α-Al2O3 (R-3c), As_{Al}, charge -1, spin 1/2, about C3 symmetry, nucleus: Al with 6 O at 1.87 to 1.98 Å, 3.19 Å from the atom with the most spin
functional: HSE06
remark: the isotropic part lacks core polarization
²⁷Al principal hyperfine constant Aii (smallest in magnitude): -4.75 MHz
principal ²⁷Al hyperfine coupling of second-largest magnitude: -7.63 MHz
aluminum-27 A-tensor principal value with the largest magnitude: -7.63 MHz